Relaxed structures from a DFT study of Al(CH3CH(CH2)CH3)2(Me-amd) adsorbed on Al/Cu-terminated η2-CuAl(001) (axes b < c < a)

They can include metastable forms and reference structures, such as a clean host or a free molecule. Learned potentials proposed many of the starting structures, and made any amorphous part.

A slab (Al73C12Cu66H27N2), relaxed in rev-vdW-DF2 with the first 96 atoms held:
180
Lattice="12.7364 0 0 -3.9308 11.6078 0 0 0 32.5" pbc="T T F"
Al 2.988 1.012 6
Al 9.356 1.012 6
Cu 0.957 2.48 6.026
Cu 7.325 2.48 6.026
Al 1.677 4.881 6
Al 8.045 4.881 6
Cu -0.354 6.35 6.026
Cu 6.015 6.35 6.026
Al 0.367 8.75 6
Al 6.735 8.75 6
Cu -1.664 10.219 6.026
Cu 4.704 10.219 6.026
Al 0.236 0.08 6.053
Al 6.604 0.08 6.053
Al -1.074 3.949 6.053
Al 5.294 3.949 6.053
Al -2.385 7.819 6.053
Al 3.984 7.819 6.053
Cu 3.058 3.192 7.314
Cu 9.426 3.192 7.314
Cu 1.748 7.061 7.314
Cu 8.116 7.061 7.314
Cu 0.438 10.931 7.314
Cu 6.806 10.931 7.314
Cu 5.284 1.789 7.399
Cu 11.652 1.789 7.399
Cu 3.973 5.659 7.399
Cu 10.341 5.659 7.399
Cu 2.663 9.528 7.399
Cu 9.031 9.528 7.399
Al 0.909 2.464 8.638
Al 7.277 2.464 8.638
Al -0.401 6.334 8.638
Al 5.967 6.334 8.638
Al -1.711 10.203 8.638
Al 4.657 10.203 8.638
Al 3.487 1.181 8.86
Al 9.855 1.181 8.86
Al 2.177 5.05 8.86
Al 8.545 5.05 8.86
Al 0.866 8.919 8.86
Al 7.235 8.919 8.86
Al 4.754 3.767 9.083
Al 11.123 3.767 9.083
Al 3.444 7.636 9.083
Al 9.812 7.636 9.083
Al 2.134 11.505 9.083
Al 8.502 11.505 9.083
Cu 1.69 0.572 10.321
Cu 8.059 0.572 10.321
Cu 0.38 4.442 10.321
Cu 6.748 4.442 10.321
Cu -0.93 8.311 10.321
Cu 5.438 8.311 10.321
Cu 2.605 3.039 10.406
Cu 8.974 3.039 10.406
Cu 1.295 6.908 10.406
Cu 7.663 6.908 10.406
Cu -0.015 10.777 10.406
Cu 6.353 10.777 10.406
Al 3.986 1.35 11.72
Al 10.354 1.35 11.72
Al 0.37 2.282 11.668
Al 6.738 2.282 11.668
Cu 4.707 3.75 11.694
Cu 11.075 3.75 11.694
Al 2.676 5.219 11.72
Al 9.044 5.219 11.72
Al -0.941 6.151 11.668
Al 5.427 6.151 11.668
Cu 3.397 7.62 11.694
Cu 9.765 7.62 11.694
Al 1.366 9.088 11.72
Al 7.734 9.088 11.72
Al -2.251 10.02 11.668
Al 4.117 10.02 11.668
Cu 2.086 11.489 11.694
Cu 8.455 11.489 11.694
Cu 1.75 0.593 12.982
Cu 8.119 0.593 12.982
Cu 0.44 4.462 12.982
Cu 6.808 4.462 12.982
Cu -0.87 8.331 12.982
Cu 5.498 8.331 12.982
Cu 2.666 3.059 13.067
Cu 9.034 3.059 13.067
Cu 1.355 6.928 13.067
Cu 7.723 6.928 13.067
Cu 0.045 10.798 13.067
Cu 6.413 10.798 13.067
Al 4.659 3.734 14.305
Al 11.028 3.734 14.305
Al 3.349 7.604 14.305
Al 9.717 7.604 14.305
Al 2.039 11.473 14.305
Al 8.407 11.473 14.305
Al 7.215 2.45 14.545
Al -1.793 10.176 14.504
Al 4.601 10.178 14.546
Al 0.888 2.457 14.578
Al -0.449 6.316 14.562
Al 5.907 6.303 14.563
Al 3.453 1.131 14.743
Al 0.822 8.938 14.717
Al 9.794 1.167 14.761
Al 2.113 5.034 14.816
Al 8.495 5.032 14.779
Al 7.161 8.894 14.789
Cu 11.8 1.87 16.043
Cu 1.217 0.437 16.126
Cu 5.433 1.858 16.073
Cu -0.06 4.29 16.119
Cu 4.112 5.691 16.105
Cu 10.534 5.671 16.123
Cu -1.392 8.145 16.131
Cu 2.828 9.58 16.073
Cu 9.184 9.578 16.064
Cu 7.601 0.427 16.159
Cu 6.285 4.274 16.2
Cu 4.957 8.131 16.204
Al 9.046 7.369 17.116
Al 7.711 11.242 17.077
Al 1.383 11.274 17.143
Cu 3.308 1.139 17.236
Al 3.917 3.491 17.156
Al 2.633 7.34 17.151
Cu 0.718 8.894 17.187
Al -1.274 10.365 17.205
Cu 9.719 1.141 17.276
Al 7.789 2.627 17.29
Cu 8.441 4.977 17.294
Al 6.407 6.456 17.337
Cu 7.074 8.858 17.307
Al 5.071 10.351 17.325
Al 10.584 3.527 17.443
Cu 1.943 4.961 17.417
Al 1.209 2.543 17.542
Al -0.044 6.531 17.462
H -1.636 6.927 19.212
N 0.411 1.98 19.308
H 0.247 8.652 19.268
N 11.495 3.616 19.419
Al 0.479 4.825 19.433
H 2.128 0.83 19.629
H -3.294 11.48 19.647
C -0.643 6.724 19.659
C -0.745 2.372 19.807
H 10.031 5.068 19.869
C 1.077 0.838 19.951
H 3.239 3.097 19.977
H 9.509 3.428 20.235
C -0.045 8.054 20.162
H -1.978 9.066 20.239
C 10.374 4.107 20.268
H 10.164 1.545 20.541
H 1.995 7.332 20.46
H -0.92 6.147 20.565
H 11.573 0.499 20.792
C 11.233 1.539 20.795
H 3.132 5.469 20.799
C -1.108 8.879 20.893
H 1.043 0.927 21.048
C 3.493 3.376 21.012
C 1.221 7.903 20.998
H 4.587 3.499 21.066
H 1.642 8.894 21.231
H -0.702 9.854 21.21
H 10.691 4.239 21.317
C 1.238 4.508 21.265
C 2.765 4.648 21.446
H 0.938 3.502 21.618
H 3.216 2.53 21.666
H 11.336 1.94 21.818
H -1.471 8.351 21.791
H 0.724 5.216 21.942
H 1.02 7.39 21.952
C 3.134 4.998 22.891
H 4.225 5.098 23.015
H 2.669 5.945 23.206
H 2.787 4.208 23.578

A slab (Al73C12Cu66H27N2), relaxed in rev-vdW-DF2 with the first 96 atoms held:
180
Lattice="12.7364 0 0 -3.9308 11.6078 0 0 0 32.5" pbc="T T F"
Al 2.988 1.012 6
Al 9.356 1.012 6
Cu 0.957 2.48 6.026
Cu 7.325 2.48 6.026
Al 1.677 4.881 6
Al 8.045 4.881 6
Cu -0.354 6.35 6.026
Cu 6.015 6.35 6.026
Al 0.367 8.75 6
Al 6.735 8.75 6
Cu -1.664 10.219 6.026
Cu 4.704 10.219 6.026
Al 0.236 0.08 6.053
Al 6.604 0.08 6.053
Al -1.074 3.949 6.053
Al 5.294 3.949 6.053
Al -2.385 7.819 6.053
Al 3.984 7.819 6.053
Cu 3.058 3.192 7.314
Cu 9.426 3.192 7.314
Cu 1.748 7.061 7.314
Cu 8.116 7.061 7.314
Cu 0.438 10.931 7.314
Cu 6.806 10.931 7.314
Cu 5.284 1.789 7.399
Cu 11.652 1.789 7.399
Cu 3.973 5.659 7.399
Cu 10.341 5.659 7.399
Cu 2.663 9.528 7.399
Cu 9.031 9.528 7.399
Al 0.909 2.464 8.638
Al 7.277 2.464 8.638
Al -0.401 6.334 8.638
Al 5.967 6.334 8.638
Al -1.711 10.203 8.638
Al 4.657 10.203 8.638
Al 3.487 1.181 8.86
Al 9.855 1.181 8.86
Al 2.177 5.05 8.86
Al 8.545 5.05 8.86
Al 0.866 8.919 8.86
Al 7.235 8.919 8.86
Al 4.754 3.767 9.083
Al 11.123 3.767 9.083
Al 3.444 7.636 9.083
Al 9.812 7.636 9.083
Al 2.134 11.505 9.083
Al 8.502 11.505 9.083
Cu 1.69 0.572 10.321
Cu 8.059 0.572 10.321
Cu 0.38 4.442 10.321
Cu 6.748 4.442 10.321
Cu -0.93 8.311 10.321
Cu 5.438 8.311 10.321
Cu 2.605 3.039 10.406
Cu 8.974 3.039 10.406
Cu 1.295 6.908 10.406
Cu 7.663 6.908 10.406
Cu -0.015 10.777 10.406
Cu 6.353 10.777 10.406
Al 3.986 1.35 11.72
Al 10.354 1.35 11.72
Al 0.37 2.282 11.668
Al 6.738 2.282 11.668
Cu 4.707 3.75 11.694
Cu 11.075 3.75 11.694
Al 2.676 5.219 11.72
Al 9.044 5.219 11.72
Al -0.941 6.151 11.668
Al 5.427 6.151 11.668
Cu 3.397 7.62 11.694
Cu 9.765 7.62 11.694
Al 1.366 9.088 11.72
Al 7.734 9.088 11.72
Al -2.251 10.02 11.668
Al 4.117 10.02 11.668
Cu 2.086 11.489 11.694
Cu 8.455 11.489 11.694
Cu 1.75 0.593 12.982
Cu 8.119 0.593 12.982
Cu 0.44 4.462 12.982
Cu 6.808 4.462 12.982
Cu -0.87 8.331 12.982
Cu 5.498 8.331 12.982
Cu 2.666 3.059 13.067
Cu 9.034 3.059 13.067
Cu 1.355 6.928 13.067
Cu 7.723 6.928 13.067
Cu 0.045 10.798 13.067
Cu 6.413 10.798 13.067
Al 4.659 3.734 14.305
Al 11.028 3.734 14.305
Al 3.349 7.604 14.305
Al 9.717 7.604 14.305
Al 2.039 11.473 14.305
Al 8.407 11.473 14.305
Al 0.85 2.444 14.534
Al 7.26 2.503 14.601
Al -0.466 6.316 14.555
Al 5.899 6.309 14.558
Al -1.773 10.176 14.553
Al 4.669 10.162 14.604
Al 9.857 1.182 14.656
Al 3.432 1.154 14.756
Al 2.113 5.028 14.775
Al 8.463 5.06 14.797
Al 0.806 8.904 14.758
Al 7.177 8.86 14.794
Cu 7.647 0.431 15.963
Cu 5.446 1.815 16.036
Cu 2.806 9.605 16.035
Cu 11.82 1.843 16.056
Cu 4.126 5.708 16.078
Cu 10.477 5.708 16.094
Cu 9.167 9.576 16.095
Cu 1.227 0.398 16.163
Cu -0.101 4.286 16.18
Cu -1.414 8.157 16.189
Cu 6.276 4.219 16.253
Cu 4.927 8.196 16.251
Cu 9.683 1.12 17.097
Al 3.995 3.49 17.137
Al 10.283 3.471 17.114
Al 2.669 7.39 17.127
Al 8.988 7.36 17.149
Al 7.654 11.225 17.116
Cu 3.372 1.115 17.259
Al 1.351 2.594 17.287
Cu 8.343 4.917 17.331
Cu 2.014 4.995 17.291
Al 0.023 6.495 17.323
Al 6.36 6.464 17.328
Cu 0.733 8.901 17.259
Cu 6.992 8.897 17.326
Al -1.193 10.381 17.284
Al 1.638 11.337 17.434
Al 7.567 2.357 17.616
Al 4.827 10.457 17.618
H 11.939 0.373 19.126
C 6.563 0.062 19.22
N 7.119 1.503 19.373
N 3.932 10.834 19.378
H 10.614 2.293 19.612
H 5.263 2.557 19.625
H 3.03 8.898 19.604
H 0.399 2.324 20.102
C 6.243 2.437 20.123
H 6.728 3.427 20.147
H 4.73 9.026 20.122
C 3.763 9.555 20.109
H 1.235 10.296 20.139
H 4.634 0.361 20.156
C 11.8 0.598 20.216
C 10.533 1.458 20.335
C 1.588 11.327 20.29
Al 8.656 0.736 20.411
H 1.237 0.785 20.448
C 0.319 1.364 20.641
H 6.938 10.258 20.551
H 8.7 10.265 20.769
C 7.784 10.857 20.928
H 3.439 9.704 21.149
H 6.068 2.117 21.159
H 10.57 1.956 21.329
H 1.93 11.424 21.331
H 0.278 1.596 21.718
H 7.653 10.993 22.012
C 8.149 0.836 22.35
H 8.081 1.939 22.484
H 5.436 9.918 22.546
H 7.134 0.472 22.593
H 10.136 0.608 23.186
C 9.102 0.299 23.433
C 5.141 10.379 23.5
H 4.123 10.027 23.741
H 5.817 9.995 24.28
C 8.774 0.888 24.811
H 8.832 1.986 24.797
H 7.751 0.611 25.113
H 9.465 0.52 25.587

A slab (Al73C12Cu66H27N2), relaxed in rev-vdW-DF2 with the first 96 atoms held:
180
Lattice="12.7364 0 0 -3.9308 11.6078 0 0 0 32.5" pbc="T T F"
Al 2.988 1.012 6
Al 9.356 1.012 6
Cu 0.957 2.48 6.026
Cu 7.325 2.48 6.026
Al 1.677 4.881 6
Al 8.045 4.881 6
Cu -0.354 6.35 6.026
Cu 6.015 6.35 6.026
Al 0.367 8.75 6
Al 6.735 8.75 6
Cu -1.664 10.219 6.026
Cu 4.704 10.219 6.026
Al 0.236 0.08 6.053
Al 6.604 0.08 6.053
Al -1.074 3.949 6.053
Al 5.294 3.949 6.053
Al -2.385 7.819 6.053
Al 3.984 7.819 6.053
Cu 3.058 3.192 7.314
Cu 9.426 3.192 7.314
Cu 1.748 7.061 7.314
Cu 8.116 7.061 7.314
Cu 0.438 10.931 7.314
Cu 6.806 10.931 7.314
Cu 5.284 1.789 7.399
Cu 11.652 1.789 7.399
Cu 3.973 5.659 7.399
Cu 10.341 5.659 7.399
Cu 2.663 9.528 7.399
Cu 9.031 9.528 7.399
Al 0.909 2.464 8.638
Al 7.277 2.464 8.638
Al -0.401 6.334 8.638
Al 5.967 6.334 8.638
Al -1.711 10.203 8.638
Al 4.657 10.203 8.638
Al 3.487 1.181 8.86
Al 9.855 1.181 8.86
Al 2.177 5.05 8.86
Al 8.545 5.05 8.86
Al 0.866 8.919 8.86
Al 7.235 8.919 8.86
Al 4.754 3.767 9.083
Al 11.123 3.767 9.083
Al 3.444 7.636 9.083
Al 9.812 7.636 9.083
Al 2.134 11.505 9.083
Al 8.502 11.505 9.083
Cu 1.69 0.572 10.321
Cu 8.059 0.572 10.321
Cu 0.38 4.442 10.321
Cu 6.748 4.442 10.321
Cu -0.93 8.311 10.321
Cu 5.438 8.311 10.321
Cu 2.605 3.039 10.406
Cu 8.974 3.039 10.406
Cu 1.295 6.908 10.406
Cu 7.663 6.908 10.406
Cu -0.015 10.777 10.406
Cu 6.353 10.777 10.406
Al 3.986 1.35 11.72
Al 10.354 1.35 11.72
Al 0.37 2.282 11.668
Al 6.738 2.282 11.668
Cu 4.707 3.75 11.694
Cu 11.075 3.75 11.694
Al 2.676 5.219 11.72
Al 9.044 5.219 11.72
Al -0.941 6.151 11.668
Al 5.427 6.151 11.668
Cu 3.397 7.62 11.694
Cu 9.765 7.62 11.694
Al 1.366 9.088 11.72
Al 7.734 9.088 11.72
Al -2.251 10.02 11.668
Al 4.117 10.02 11.668
Cu 2.086 11.489 11.694
Cu 8.455 11.489 11.694
Cu 1.75 0.593 12.982
Cu 8.119 0.593 12.982
Cu 0.44 4.462 12.982
Cu 6.808 4.462 12.982
Cu -0.87 8.331 12.982
Cu 5.498 8.331 12.982
Cu 2.666 3.059 13.067
Cu 9.034 3.059 13.067
Cu 1.355 6.928 13.067
Cu 7.723 6.928 13.067
Cu 0.045 10.798 13.067
Cu 6.413 10.798 13.067
Al 4.659 3.734 14.305
Al 11.028 3.734 14.305
Al 3.349 7.604 14.305
Al 9.717 7.604 14.305
Al 2.039 11.473 14.305
Al 8.407 11.473 14.305
Al 0.847 2.44 14.536
Al -0.463 6.316 14.548
Al 5.911 6.302 14.542
Al -1.775 10.18 14.545
Al 4.578 10.151 14.509
Al 7.247 2.483 14.58
Al 9.81 1.129 14.801
Al 3.427 1.16 14.759
Al 2.11 5.025 14.78
Al 8.487 5.066 14.755
Al 0.822 8.904 14.759
Al 7.172 8.901 14.766
Cu 5.447 1.808 16.047
Cu 7.627 0.445 16.066
Cu 11.802 1.846 16.059
Cu 4.126 5.708 16.066
Cu 10.499 5.694 16.09
Cu 2.817 9.633 16.107
Cu 9.185 9.574 16.082
Cu 1.22 0.407 16.186
Cu 6.283 4.242 16.185
Cu -0.089 4.283 16.175
Cu 4.97 8.144 16.159
Cu -1.394 8.162 16.18
Al 4.009 3.502 17.141
Al 10.276 3.457 17.133
Al 9.04 7.346 17.141
Al 2.694 7.393 17.137
Al 7.732 11.254 17.161
Cu 3.36 1.134 17.259
Al 1.363 2.611 17.285
Cu 8.363 4.933 17.256
Cu 2.027 5.005 17.301
Al 0.043 6.502 17.308
Al 6.393 6.457 17.293
Cu 0.741 8.911 17.257
Cu 7.077 8.855 17.267
Al 5.072 10.35 17.265
Al -1.188 10.388 17.276
Cu 9.676 1.109 17.372
Al 1.603 11.379 17.49
Al 7.514 2.462 17.592
H -1.069 3.694 19.175
N 6.012 0.045 19.369
N 6.792 2.265 19.419
H 7.328 4.288 19.602
H 1.973 9.572 19.58
Al 9.636 1.38 19.75
H 5.583 9.82 19.763
C 6.199 1.205 20.011
H 7.857 10.806 20.089
H -0.24 1.593 20.188
C 6.738 3.543 20.153
H 5.705 3.93 20.217
C 1.749 10.468 20.179
C -1.15 3.587 20.284
H 9.456 3.907 20.347
H 0.678 10.423 20.441
H 0.925 2.907 20.465
H -1.573 5.712 20.527
C 10.166 3.108 20.623
H 0.166 5.312 20.574
H 7.825 9.094 20.558
C -0.094 2.561 20.701
C 5.9 10.114 20.79
C 7.428 10.09 20.813
C -0.839 4.966 20.87
H 2.352 10.416 21.097
C 5.366 11.522 21.079
H 7.154 3.463 21.169
H 4.273 11.472 21.238
C 5.713 1.369 21.431
H 5.06 2.251 21.492
H 5.717 8.049 21.492
H 10.084 2.986 21.723
H 4.237 9.018 21.695
C 5.337 9.053 21.742
H 5.141 0.505 21.775
H -0.147 2.372 21.787
H 7.802 10.368 21.813
H 9.717 0.271 22.042
H -0.88 4.934 21.972
H 6.548 1.536 22.13
H 5.622 9.275 22.784

A slab (Al73C12Cu66H27N2), relaxed in rev-vdW-DF2 with the first 96 atoms held:
180
Lattice="12.7364 0 0 -3.9308 11.6078 0 0 0 32.5" pbc="T T F"
Al 2.988 1.012 6
Al 9.356 1.012 6
Cu 0.957 2.48 6.026
Cu 7.325 2.48 6.026
Al 1.677 4.881 6
Al 8.045 4.881 6
Cu -0.354 6.35 6.026
Cu 6.015 6.35 6.026
Al 0.367 8.75 6
Al 6.735 8.75 6
Cu -1.664 10.219 6.026
Cu 4.704 10.219 6.026
Al 0.236 0.08 6.053
Al 6.604 0.08 6.053
Al -1.074 3.949 6.053
Al 5.294 3.949 6.053
Al -2.385 7.819 6.053
Al 3.984 7.819 6.053
Cu 3.058 3.192 7.314
Cu 9.426 3.192 7.314
Cu 1.748 7.061 7.314
Cu 8.116 7.061 7.314
Cu 0.438 10.931 7.314
Cu 6.806 10.931 7.314
Cu 5.284 1.789 7.399
Cu 11.652 1.789 7.399
Cu 3.973 5.659 7.399
Cu 10.341 5.659 7.399
Cu 2.663 9.528 7.399
Cu 9.031 9.528 7.399
Al 0.909 2.464 8.638
Al 7.277 2.464 8.638
Al -0.401 6.334 8.638
Al 5.967 6.334 8.638
Al -1.711 10.203 8.638
Al 4.657 10.203 8.638
Al 3.487 1.181 8.86
Al 9.855 1.181 8.86
Al 2.177 5.05 8.86
Al 8.545 5.05 8.86
Al 0.866 8.919 8.86
Al 7.235 8.919 8.86
Al 4.754 3.767 9.083
Al 11.123 3.767 9.083
Al 3.444 7.636 9.083
Al 9.812 7.636 9.083
Al 2.134 11.505 9.083
Al 8.502 11.505 9.083
Cu 1.69 0.572 10.321
Cu 8.059 0.572 10.321
Cu 0.38 4.442 10.321
Cu 6.748 4.442 10.321
Cu -0.93 8.311 10.321
Cu 5.438 8.311 10.321
Cu 2.605 3.039 10.406
Cu 8.974 3.039 10.406
Cu 1.295 6.908 10.406
Cu 7.663 6.908 10.406
Cu -0.015 10.777 10.406
Cu 6.353 10.777 10.406
Al 3.986 1.35 11.72
Al 10.354 1.35 11.72
Al 0.37 2.282 11.668
Al 6.738 2.282 11.668
Cu 4.707 3.75 11.694
Cu 11.075 3.75 11.694
Al 2.676 5.219 11.72
Al 9.044 5.219 11.72
Al -0.941 6.151 11.668
Al 5.427 6.151 11.668
Cu 3.397 7.62 11.694
Cu 9.765 7.62 11.694
Al 1.366 9.088 11.72
Al 7.734 9.088 11.72
Al -2.251 10.02 11.668
Al 4.117 10.02 11.668
Cu 2.086 11.489 11.694
Cu 8.455 11.489 11.694
Cu 1.75 0.593 12.982
Cu 8.119 0.593 12.982
Cu 0.44 4.462 12.982
Cu 6.808 4.462 12.982
Cu -0.87 8.331 12.982
Cu 5.498 8.331 12.982
Cu 2.666 3.059 13.067
Cu 9.034 3.059 13.067
Cu 1.355 6.928 13.067
Cu 7.723 6.928 13.067
Cu 0.045 10.798 13.067
Cu 6.413 10.798 13.067
Al 4.659 3.734 14.305
Al 11.028 3.734 14.305
Al 3.349 7.604 14.305
Al 9.717 7.604 14.305
Al 2.039 11.473 14.305
Al 8.407 11.473 14.305
Al 4.603 10.182 14.54
Al 0.841 2.441 14.559
Al 7.214 2.447 14.555
Al -0.394 6.292 14.601
Al 5.907 6.308 14.553
Al -1.732 10.24 14.6
Al 0.867 8.92 14.657
Al 3.403 1.19 14.798
Al 9.791 1.16 14.775
Al 2.116 4.992 14.796
Al 8.484 5.035 14.759
Al 7.179 8.891 14.758
Cu 10.483 5.738 16.04
Cu -1.344 8.171 15.969
Cu 9.192 9.549 16.039
Cu 5.418 1.842 16.091
Cu 11.804 1.84 16.079
Cu 4.112 5.699 16.087
Cu 2.832 9.583 16.05
Cu 7.577 0.415 16.181
Cu 6.266 4.287 16.189
Cu 4.971 8.133 16.172
Cu 1.216 0.348 16.252
Cu -0.133 4.33 16.254
Al 10.346 3.52 17.128
Al 2.597 7.345 17.086
Cu 0.701 8.863 17.1
Al 1.295 11.22 17.108
Al 7.732 11.226 17.123
Al 3.928 3.488 17.151
Cu 3.282 1.048 17.333
Cu 9.689 1.124 17.29
Al 1.299 2.594 17.328
Al 7.699 2.623 17.324
Cu 1.934 5.024 17.328
Cu 8.41 5.028 17.262
Al 6.486 6.509 17.287
Cu 7.114 8.853 17.262
Al 5.086 10.328 17.305
Al 9.306 7.461 17.448
Al -0.235 6.597 17.618
Al -1.428 10.097 17.616
C -2.438 7.798 19.233
H 1.804 9.32 19.159
N -1.112 6.998 19.379
N -1.916 9.253 19.378
H 8.922 10.244 19.542
H 10.795 5.027 19.603
H 3.342 7.38 19.82
H 4.184 9.799 20.024
H -0.243 5.22 20.11
C -1.23 5.71 20.106
C -2.843 10.181 20.068
H -2.396 11.189 20.069
H 8.984 6.395 20.23
H 8.378 8.042 20.202
C 1.411 9.391 20.191
C 9.293 7.446 20.335
H 1.23 10.478 20.339
Al -0.384 8.542 20.435
C 2.924 7.468 20.841
H 2.062 6.782 20.9
C 3.764 9.825 21.047
H -1.553 5.837 21.149
C 2.532 8.918 21.136
H -3.035 9.889 21.109
H 3.509 10.873 21.271
H 9.661 7.601 21.362
H 3.696 7.103 21.538
H 4.561 9.507 21.739
H -0.851 11.009 22.145
H 2.166 8.959 22.179
C -0.626 8.156 22.393
H -1.364 7.361 22.59
H 0.348 7.66 22.59
H 0.768 10.609 22.765
C -0.299 10.639 23.027
H -2.937 9.669 23.071
C -0.819 9.265 23.462
H -0.425 11.384 23.829
C -2.282 9.371 23.905
H -2.651 8.409 24.29
H -0.244 8.977 24.363
H -2.403 10.124 24.699
